First-principles data

| Crystal | System | Functional | Remark | Energy difference ΔE relative to the polar phase [meV per 4-atom cell] |
|---|---|---|---|---|
| an SnS-type monolayer of GeSe | in a form with no polar shift, on its own relaxed lattice | r²SCAN | not checked against measurements; the gap closes away from the polar form, so it's sensitive to the k-mesh | 177.35 |
| SnS-structured monolayer SnSe | at -1% biaxial strain, in a form with the polar displacement turned along the zigzag axis, on the polar form's lattice | r²SCAN | not checked against measurements | 116.41 |
| SnS-structured monolayer GeS | at -4% biaxial strain, in a form with the cell's two metals shifted opposite ways, on the polar form's lattice | r²SCAN+rVV10 | not checked against measurements; the gap closes away from the polar form, so it's sensitive to the k-mesh | 246.97 |
| an SnS-type monolayer of SnS | at +2% biaxial strain, in a form with the polar displacement turned along the zigzag axis, on the polar form's lattice | r²SCAN+rVV10 | not checked against measurements | 151.32 |
| an SnS-type monolayer of SnTe | at +4% strain along the armchair axis with the other axis held, in a form with the polar displacement turned along the zigzag axis, on the polar form's lattice | LDA | not checked against measurements | 9.18 |